DFT results

When B on Ga's site next to interstitial Ga in wurtzite GaN (space group P63mc) (charge 0, spin 1/2, about Cs symmetry, nucleus: Ga with 4 N at 1.97 to 2.01 Å, 2.5 Å from the atom with the most spin) is calculated with DD-PBE0 on HSE06 geometries (remark: the isotropic part lacks core polarization), the isotropic ⁶⁹Ga hyperfine coupling a is 33.0 MHz and the axial ⁶⁹Ga hyperfine coupling b (A∥ = a + 2b) is 4.75 MHz.

When N on O's site next to interstitial Li in β-Ga2O3 (space group C2/m) (charge +1, spin 1/2, on the O site with 3 Ga at a mean 1.87 Å, about C1 symmetry, nucleus: Ga with 3 O at 1.83 to 1.86 Å and 1 N at 1.89 Å, 1.89 Å from the atom with the most spin) is calculated with DD-PBE0 on HSE06 geometries (remark: the isotropic part lacks core polarization), the isotropic ⁶⁹Ga hyperfine coupling a is -125 MHz and the axial ⁶⁹Ga hyperfine coupling b (A∥ = a + 2b) is 2.94 MHz.

When Ga_As–N_As in zinc blende GaAs (space group #216) (charge -1, spin 1/2, about C1 symmetry, nucleus: Ga with 1 Ga at 2.45 Å and 3 As at 2.47 to 2.50 Å, 2.45 Å from the atom with the most spin) is calculated with r²SCAN on HSE06 geometries (remark: the isotropic part lacks core polarization; in a test radical the isotropic part was over 25% off the all-electron value), the isotropic ⁶⁹Ga hyperfine coupling a is 216 MHz and the axial ⁶⁹Ga hyperfine coupling b (A∥ = a + 2b) is 19.2 MHz.